Computed values

Q: What does HSE06+D3 give for GaSeF (Pnnm)?
A: The calculated Eg^dir is 3.825 eV.

Task: estimate the HSE result for zinc incorporated on the magnesium sublattice (ZnMg) (site 1 of 2) in SrMg₂Rh (R3m, No. 160) (1 in 16).
Answer: average DOS within approximately ±0.4 eV of the Fermi level 0.390 states/eV per atom